Simulation summary

At the GGA-PBE level, B2Fe2Ga (Cmmm) shows an energy of formation of -0.22 eV per atom. At the PBE+D3 level, HgMg2S3 (P63mc) shows an energy of formation of -1.23 eV per atom. According to GGA-PBE, Co9Fe (P-6m2) has an energy of formation of 0.02 eV per atom. At the GGA-PBE level, Al5GaP6 (P31m) shows an energy of formation of -0.60 eV per atom.